Pd2AgSb (110) (space group Fm-3m) (6.8 Å slab) was studied in mBEEF (remark: doubtful: it includes the strain energy of another functional's geometry), where its surface energy equals 0.76 J/m2.